Simulation summary

With ωB97M-V//ωB97X-D3(BJ), we obtain for dissociative ionization of gaseous WF₅(NiPr₂) to WF₅⁺ + NiPr₂ + 2e⁻ by electron impact (remark: not checked against measurements) a 0 K thermochemical limit for the reaction of 12.08 eV.